Calculated properties

formula, space group, system, functional, result
CuInSeS, Cc, "P1 configuration, 67% heteroatomic pairs", PET-OMat-S (machine-learned potential), total energy with respect to the Cc-ordered phase -0.012 meV per atom
FeRh3Al2, P4/mmm, -2.4% isotropic strain within the (001) plane, PET-OMat-S (machine-learned potential), cell volume per atom 13.3 Å3/atom